{"formula": "h-BN-like bulk Al0.67Sc0.33N (layers kept flat) with 6.25% of the cations replaced by Zn and 2.08% of the N atoms removed for charge compensation", "case": "stress-free, one quasi-random Al29Sc16Zn3N47 cell", "xc": "HSE06 on r2SCAN+rVV10 geometries", "remark": "not checked against measurements", "energy relative to the wurtzite phase [meV per formula unit]": 78.2}
{"formula": "rocksalt-structured AlN with 33.3% of its cation sites taken by Mg and 16.7% by V", "case": "stress-free, one quasi-random Al24Mg16V8N48 cell", "xc": "DFT-LDA", "remark": "the same calculation in r2SCAN+rVV10 missed its lab check", "energy relative to the wurtzite phase [meV per formula unit]": -39.9}
{"formula": "rock salt AlN with Zn on 12.5% of the cation sites and Zr on 12.5% of the cation sites", "case": "stress-free, one quasi-random Al36Zn6Zr6N48 cell", "xc": "DFT (PBEsol)", "remark": "the same calculation in r2SCAN+rVV10 missed its lab check", "energy relative to the wurtzite phase [meV per formula unit]": 188.2}
{"formula": "zb-AlN:Zn,Ta with Zn on 4.17% and Ta on 2.08% of cation sites", "case": "stress-free, one quasi-random Al45Zn2TaN48 cell", "xc": "HSE06 on r2SCAN+rVV10 geometries", "remark": "not checked against measurements", "energy relative to the wurtzite phase [meV per formula unit]": 61.9}
{"formula": "rock salt AlN with Be on 4.17% of the cation sites and O on 4.17% of the anion sites", "case": "stress-free, one quasi-random Al46Be2N46O2 cell", "xc": "r2SCAN+rVV10", "remark": "this method missed its lab check", "energy relative to the wurtzite phase [meV per formula unit]": 309.1}
{"formula": "rs-Al0.67Sc0.33N with 16.7 cation% La", "case": "stress-free, one quasi-random Al24Sc16La8N48 cell", "xc": "DFT (PBEsol)", "remark": "the same calculation in r2SCAN+rVV10 missed its lab check", "energy relative to the wurtzite phase [meV per formula unit]": 137.4}
{"formula": "zb-Al0.67Sc0.33N:Mg,Hf with Mg on 8.33% and Hf on 8.33% of cation sites", "case": "stress-free, one quasi-random Al24Sc16Hf4Mg4N48 cell", "xc": "HSE06 on r2SCAN+rVV10 geometries", "remark": "not checked against measurements", "energy relative to the wurtzite phase [meV per formula unit]": 141.7}
{"formula": "rs-AlN with 25 cation% Sc", "case": "stress-free, one quasi-random Al36Sc12N48 cell", "xc": "r2SCAN+rVV10", "remark": "this method missed its lab check", "energy relative to the wurtzite phase [meV per formula unit]": 157.7}
{"formula": "cubic zinc-blende GaN with 58.3% of the cations substituted by Sc", "case": "stress-free, one quasi-random Sc28Ga20N48 cell", "xc": "DFT-LDA", "remark": "not checked against measurements", "energy relative to the wurtzite phase [meV per formula unit]": 132.2}
{"formula": "layered hexagonal Ga0.75Sc0.25N doped with 8.33 cat% Gd, held flat", "case": "stress-free, one quasi-random Ga32Sc12Gd4N48 cell", "xc": "DFT-LDA", "remark": "not checked against measurements", "energy relative to the wurtzite phase [meV per formula unit]": 210.6}
{"formula": "rocksalt-structured GaN with 12.5% of its cation sites taken by Ca and 12.5% by Zr", "case": "stress-free, one quasi-random Ga36Ca6Zr6N48 cell", "xc": "r2SCAN+rVV10", "remark": "this method missed its lab check", "energy relative to the wurtzite phase [meV per formula unit]": 463.2}
{"formula": "rs-AlN with 16.7 cation% Lu", "case": "stress-free, one quasi-random Al40Lu8N48 cell", "xc": "DFT-LDA", "remark": "the same calculation in r2SCAN+rVV10 missed its lab check", "energy relative to the wurtzite phase [meV per formula unit]": 210.5}
{"formula": "cubic zinc-blende AlN with 16.7% of the cations substituted by Ga", "case": "stress-free, one quasi-random Al40Ga8N48 cell", "xc": "DFT (r2SCAN)", "remark": "not checked against measurements", "energy relative to the wurtzite phase [meV per formula unit]": 38.6}
{"formula": "rs-GaN with 16.7 cation% Sc", "case": "stress-free, one quasi-random Ga40Sc8N48 cell", "xc": "DFT (r2SCAN)", "remark": "the same calculation in r2SCAN+rVV10 missed its lab check", "energy relative to the wurtzite phase [meV per formula unit]": 639.8}
{"formula": "layered hexagonal Al0.83Sc0.17N doped with 8.33 cat% Y, held flat", "case": "stress-free, one quasi-random Al36Sc8Y4N48 cell", "xc": "r2SCAN+rVV10", "remark": "not checked against measurements", "energy relative to the wurtzite phase [meV per formula unit]": 152.8}
{"formula": "zirconium-doped zinc blende GaN, 12.5% of cation sites, with vacancy compensation on 4.17% of cation sites", "case": "stress-free, one quasi-random Ga40Zr6N48 cell", "xc": "DFT (r2SCAN)", "remark": "not checked against measurements", "energy relative to the wurtzite phase [meV per formula unit]": 45.1}
{"formula": "zb-GaN:Zn,Ti with Zn on 12.5% and Ti on 12.5% of cation sites", "case": "stress-free, one quasi-random Ga36Zn6Ti6N48 cell", "xc": "DFT (PBEsol)", "remark": "not checked against measurements", "energy relative to the wurtzite phase [meV per formula unit]": -11.5}
{"formula": "layered hexagonal AlN doped with 33.3 cat% In, held flat", "case": "stress-free, one quasi-random Al32In16N48 cell", "xc": "DFT (PBEsol)", "remark": "not checked against measurements", "energy relative to the wurtzite phase [meV per formula unit]": 317.5}
{"formula": "zinc blende GaN with La on 33.3% of the cation sites", "case": "stress-free, one quasi-random Ga32La16N48 cell", "xc": "DFT-LDA", "remark": "not checked against measurements; sensitive to the k-mesh or electronic state", "energy relative to the wurtzite phase [meV per formula unit]": 39.2}
{"formula": "zinc blende AlN with In on 16.7% of the cation sites", "case": "stress-free, one quasi-random Al40In8N48 cell", "xc": "DFT (PBEsol)", "remark": "not checked against measurements", "energy relative to the wurtzite phase [meV per formula unit]": 29.6}
{"formula": "layered hexagonal GaN (constrained planar) with 25% of the cations replaced by Sc in complete columns along the c axis", "case": "stress-free, Ga36Sc12N48 cell", "xc": "DFT (r2SCAN)", "remark": "not checked against measurements", "energy relative to the wurtzite phase [meV per formula unit]": 289.2}
{"formula": "cubic zinc-blende AlN with 41.7% of the cations substituted by Sc", "case": "stress-free, one quasi-random Al28Sc20N48 cell", "xc": "DFT-LDA", "remark": "not checked against measurements", "energy relative to the wurtzite phase [meV per formula unit]": 63.1}
{"formula": "zinc blende GaN with Hf on 6.25% of the cation sites and compensating vacancies on 2.08% of the cation sites", "case": "stress-free, one quasi-random Ga44Hf3N48 cell", "xc": "r2SCAN+rVV10", "remark": "not checked against measurements", "energy relative to the wurtzite phase [meV per formula unit]": 23.8}
{"formula": "layered hexagonal (held flat) GaN with Y on 25% of the cation sites", "case": "stress-free, one quasi-random Ga36Y12N48 cell", "xc": "r2SCAN+rVV10", "remark": "not checked against measurements", "energy relative to the wurtzite phase [meV per formula unit]": 311.1}